Simulation summary

Formula & Symmetry & Functional & Result \\
\hline
ZrCoSi$_{2}$ & Immm & DFT (r2SCAN) & V$_{zz}$(Co) 1.46 ×10²¹ V/m²; EFG asymmetry (Co) 0.29; Co quadrupolar coupling constant C$_{Q}$ (absolute value) 14.8 MHz; maximum cobalt nuclear quadrupole resonance (NQR) frequency 3.15 MHz \\
Sc$_{2}$ZrN & Immm & DFT (r2SCAN) & V$_{zz}$(Sc) 2.33 ×10²¹ V/m²; EFG asymmetry (Sc) 0.96; Sc quadrupolar coupling constant C$_{Q}$ (absolute value) 12.4 MHz; maximum scandium nuclear quadrupole resonance (NQR) frequency 2.39 MHz; V$_{zz}$(Zr) -15.6 ×10²¹ V/m²; EFG asymmetry (Zr) 0.10 \\
GaVF$_{4}$ & C2/c & r²SCAN+U & V$_{zz}$(Ga) -4.53 ×10²¹ V/m²; EFG asymmetry (Ga) 0.42; Ga quadrupolar coupling constant C$_{Q}$ (absolute value) 18.7 MHz; maximum gallium nuclear quadrupole resonance (NQR) frequency 9.64 MHz; V$_{zz}$(V) -8.02 ×10²¹ V/m²; EFG asymmetry (V) 0.22 \\
Sr2Ni2As2N & C2/m & DFT (r2SCAN) & V$_{zz}$(N) 1.06 ×10²¹ V/m²; EFG asymmetry (N) 0.21; N quadrupolar coupling constant C$_{Q}$ (absolute value) 0.525 MHz; maximum nitrogen nuclear quadrupole resonance (NQR) frequency 0.421 MHz \\
TlHg$_{6}$Se$_{4}$Br$_{5}$ & I4/m & r²SCAN+rVV10 & V$_{zz}$(Tl) -2.41 ×10²¹ V/m²; EFG asymmetry (Tl) 0.00; V$_{zz}$(Se) -7.95 ×10²¹ V/m²; EFG asymmetry (Se) 0.32 \\
Al$_{2}$AmSi$_{2}$O$_{8}$ & P$\bar{3}$c1 & DFT (r2SCAN) & V$_{zz}$(Al) -0.92 ×10²¹ V/m²; EFG asymmetry (Al) 0.00; Al quadrupolar coupling constant C$_{Q}$ (absolute value) 3.26 MHz; maximum aluminum nuclear quadrupole resonance (NQR) frequency 0.978 MHz; V$_{zz}$(Si) -1.07 ×10²¹ V/m²; EFG asymmetry (Si) 0.00 \\
AgNiF$_{6}$ & R$\bar{3}$ & r²SCAN+U & V$_{zz}$(Ag) -1.09 ×10²¹ V/m²; EFG asymmetry (Ag) 0.00; V$_{zz}$(Ni) -0.79 ×10²¹ V/m²; EFG asymmetry (Ni) 0.00; Ni quadrupolar coupling constant C$_{Q}$ (absolute value) 3.09 MHz; maximum nickel nuclear quadrupole resonance (NQR) frequency 1.54 MHz \\
Y$_{4}$ZnGa$_{3}$ & Pmm2 & DFT (r2SCAN) & V$_{zz}$(Zn) -2.60 ×10²¹ V/m²; EFG asymmetry (Zn) 0.72; Zn quadrupolar coupling constant C$_{Q}$ (absolute value) 7.67 MHz; maximum zinc nuclear quadrupole resonance (NQR) frequency 2.13 MHz \\
Pr$_{2}$O$_{2}$(CN$_{2}$) & P$\bar{3}$m1 & DFT (r2SCAN) & V$_{zz}$(N) 1.36 ×10²¹ V/m²; EFG asymmetry (N) 0.00; N quadrupolar coupling constant C$_{Q}$ (absolute value) 0.671 MHz; maximum nitrogen nuclear quadrupole resonance (NQR) frequency 0.503 MHz \\
Na$_{3}$Ca$_{3}$ReO$_{8}$ & R$\bar{3}$m & DFT (r2SCAN) & V$_{zz}$(Na) 1.16 ×10²¹ V/m²; EFG asymmetry (Na) 0.69; Na quadrupolar coupling constant C$_{Q}$ (absolute value) 2.92 MHz; maximum sodium nuclear quadrupole resonance (NQR) frequency 1.57 MHz; V$_{zz}$(Ca) -6.46 ×10²¹ V/m²; EFG asymmetry (Ca) 0.78 \\
Sc$_{3}$C$_{2}$F & Immm & DFT (r2SCAN) & V$_{zz}$(C) -0.40 ×10²¹ V/m²; EFG asymmetry (C) 0.86; V$_{zz}$(F) -0.37 ×10²¹ V/m²; EFG asymmetry (F) 0.95 \\
ordered In$_{0.1875}$Ga$_{0.75}$Al$_{0.0625}$ & P4/mmm & DFT (r2SCAN) & V$_{zz}$(Al) 0.17 ×10²¹ V/m²; EFG asymmetry (Al) 0.00; Al quadrupolar coupling constant C$_{Q}$ (absolute value) 0.590 MHz; maximum aluminum nuclear quadrupole resonance (NQR) frequency 0.177 MHz \\
Tl$_{2}$PbMgBr$_{6}$ & P2$_{1}$/c & r²SCAN+rVV10 & V$_{zz}$(Tl) -4.39 ×10²¹ V/m²; EFG asymmetry (Tl) 0.30; V$_{zz}$(Pb) 3.29 ×10²¹ V/m²; EFG asymmetry (Pb) 0.96; V$_{zz}$(Mg) 0.146 ×10²¹ V/m²; EFG asymmetry (Mg) 0.81 \\
Br$_4$Cs$_2$F$_2$W & C2/m, No. 12 & r²SCAN+U+rVV10 & V$_{zz}$(Br) 28.5 ×10²¹ V/m²; EFG asymmetry (Br) 0.07; Br quadrupolar coupling constant C$_{Q}$ (absolute value) 213 MHz; maximum bromine nuclear quadrupole resonance (NQR) frequency 107 MHz; V$_{zz}$(F) 7.42 ×10²¹ V/m²; EFG asymmetry (F) 0.83 \\
Pu2Ir5B4 & Fmmm & DFT (r2SCAN) & V$_{zz}$(B) 0.82 ×10²¹ V/m²; EFG asymmetry (B) 0.71; B quadrupolar coupling constant C$_{Q}$ (absolute value) 0.803 MHz; maximum boron nuclear quadrupole resonance (NQR) frequency 0.434 MHz \\
Ti$_{3}$Ta$_{2}$MoB$_{4}$ & Amm2 & DFT (r2SCAN) & V$_{zz}$(Ta) 16.3 ×10²¹ V/m²; EFG asymmetry (Ta) 0.34; Ta quadrupolar coupling constant C$_{Q}$ (absolute value) 1251 MHz; maximum tantalum nuclear quadrupole resonance (NQR) frequency 265 MHz; V$_{zz}$(Mo) 2.95 ×10²¹ V/m²; EFG asymmetry (Mo) 0.05 \\
ScPdAu$_{6}$ & C2/m & DFT (r2SCAN) & V$_{zz}$(Sc) 0.80 ×10²¹ V/m²; EFG asymmetry (Sc) 0.56; Sc quadrupolar coupling constant C$_{Q}$ (absolute value) 4.26 MHz; maximum scandium nuclear quadrupole resonance (NQR) frequency 0.884 MHz; V$_{zz}$(Pd) -1.67 ×10²¹ V/m²; EFG asymmetry (Pd) 0.69 \\
CaSO$_{3}$ & Ama2 & DFT (r2SCAN) & V$_{zz}$(Ca) 2.24 ×10²¹ V/m²; EFG asymmetry (Ca) 0.74; Ca quadrupolar coupling constant C$_{Q}$ (absolute value) 2.21 MHz; maximum calcium nuclear quadrupole resonance (NQR) frequency 0.446 MHz; V$_{zz}$(S) -20.6 ×10²¹ V/m²; EFG asymmetry (S) 0.01 \\
CaMgAg & Cmcm & DFT (r2SCAN) & V$_{zz}$(Ca) -0.89 ×10²¹ V/m²; EFG asymmetry (Ca) 0.60; Ca quadrupolar coupling constant C$_{Q}$ (absolute value) 0.878 MHz; maximum calcium nuclear quadrupole resonance (NQR) frequency 0.181 MHz; V$_{zz}$(Mg) 1.37 ×10²¹ V/m²; EFG asymmetry (Mg) 0.06 \\
La$_{2}$PdCu & Amm2 & DFT (r2SCAN) & V$_{zz}$(Pd) 7.40 ×10²¹ V/m²; EFG asymmetry (Pd) 0.92; Pd quadrupolar coupling constant C$_{Q}$ (absolute value) 118 MHz; maximum palladium nuclear quadrupole resonance (NQR) frequency 31.7 MHz; V$_{zz}$(Cu) 2.89 ×10²¹ V/m²; EFG asymmetry (Cu) 0.87 \\
Y$_{6}$Pd$_{2}$S & P2$_{1}$/c & DFT (r2SCAN) & V$_{zz}$(S) -0.76 ×10²¹ V/m²; EFG asymmetry (S) 0.47; S quadrupolar coupling constant C$_{Q}$ (absolute value) 1.28 MHz; maximum sulfur nuclear quadrupole resonance (NQR) frequency 0.663 MHz \\
TaSnSb & Fddd & DFT (r2SCAN) & V$_{zz}$(Ta) -24.5 ×10²¹ V/m²; EFG asymmetry (Ta) 0.49; Ta quadrupolar coupling constant C$_{Q}$ (absolute value) 1882 MHz; maximum tantalum nuclear quadrupole resonance (NQR) frequency 393 MHz; V$_{zz}$(Sn) -24.1 ×10²¹ V/m²; EFG asymmetry (Sn) 0.38 \\
La2Rh2Pd4B & P4/mmm & DFT (r2SCAN) & V$_{zz}$(B) 0.30 ×10²¹ V/m²; EFG asymmetry (B) 0.00; B quadrupolar coupling constant C$_{Q}$ (absolute value) 0.294 MHz; maximum boron nuclear quadrupole resonance (NQR) frequency 0.147 MHz \\
Cs$_{3}$K$_{3}$CdCl$_{8}$ & R$\bar{3}$m & r²SCAN+rVV10 & V$_{zz}$(Cs) -10.4 ×10²¹ V/m²; EFG asymmetry (Cs) 0.34; Cs quadrupolar coupling constant C$_{Q}$ (absolute value) 0.866 MHz; maximum cesium nuclear quadrupole resonance (NQR) frequency 0.183 MHz; V$_{zz}$(K) 1.50 ×10²¹ V/m²; EFG asymmetry (K) 0.39 \\
TlZrS2F & P21/m & DFT (r2SCAN) & V$_{zz}$(F) 3.34 ×10²¹ V/m²; EFG asymmetry (F) 0.31 \\
KMg$_{3}$AlSi$_{3}$O$_{10}$(OH)$_{2}$ & P1 & DFT (r2SCAN) & V$_{zz}$(K) 1.08 ×10²¹ V/m²; EFG asymmetry (K) 0.08; K quadrupolar coupling constant C$_{Q}$ (absolute value) 1.58 MHz; maximum potassium nuclear quadrupole resonance (NQR) frequency 0.791 MHz; V$_{zz}$(Al) -0.61 ×10²¹ V/m²; EFG asymmetry (Al) 0.04 \\
LaNiCuSn$_{2}$ & P4/nmm & DFT (r2SCAN) & V$_{zz}$(La) 5.30 ×10²¹ V/m²; EFG asymmetry (La) 0.00; La quadrupolar coupling constant C$_{Q}$ (absolute value) 26.4 MHz; maximum lanthanum nuclear quadrupole resonance (NQR) frequency 5.65 MHz; V$_{zz}$(Ni) -1.68 ×10²¹ V/m²; EFG asymmetry (Ni) 0.00 \\
SrLaAgS3 & P21/m & r²SCAN+rVV10 & V$_{zz}$(Ag) 3.83 ×10²¹ V/m²; EFG asymmetry (Ag) 0.01; V$_{zz}$(Sr) 2.62 ×10²¹ V/m²; EFG asymmetry (Sr) 0.33; Sr quadrupolar coupling constant C$_{Q}$ (absolute value) 19.3 MHz; maximum strontium nuclear quadrupole resonance (NQR) frequency 3.19 MHz \\
BaCa$_{2}$MgIn$_{4}$ & R$\bar{3}$m & DFT (r2SCAN) & V$_{zz}$(Ba) -6.06 ×10²¹ V/m²; EFG asymmetry (Ba) 0.00; Ba quadrupolar coupling constant C$_{Q}$ (absolute value) 34.6 MHz; maximum barium nuclear quadrupole resonance (NQR) frequency 17.3 MHz; V$_{zz}$(Ca) 1.24 ×10²¹ V/m²; EFG asymmetry (Ca) 0.00 \\
chalcopyrite NaPN$_{2}$ & I$\bar{4}$2d & DFT (r2SCAN) & V$_{zz}$(Na) 1.57 ×10²¹ V/m²; EFG asymmetry (Na) 0.00; Na quadrupolar coupling constant C$_{Q}$ (absolute value) 3.94 MHz; maximum sodium nuclear quadrupole resonance (NQR) frequency 1.97 MHz; V$_{zz}$(P) 0.36 ×10²¹ V/m²; EFG asymmetry (P) 0.00 \\
TeSeF & P$\bar{1}$ & r²SCAN+rVV10 & V$_{zz}$(Te) -47.2 ×10²¹ V/m²; EFG asymmetry (Te) 0.92; V$_{zz}$(Se) 30.5 ×10²¹ V/m²; EFG asymmetry (Se) 0.79; V$_{zz}$(F) 9.36 ×10²¹ V/m²; EFG asymmetry (F) 0.49 \\
Rh$_{2}$PtZn & I$\bar{4}$m2 & DFT (r2SCAN) & V$_{zz}$(Zn) 0.36 ×10²¹ V/m²; EFG asymmetry (Zn) 0.00; Zn quadrupolar coupling constant C$_{Q}$ (absolute value) 1.07 MHz; maximum zinc nuclear quadrupole resonance (NQR) frequency 0.322 MHz \\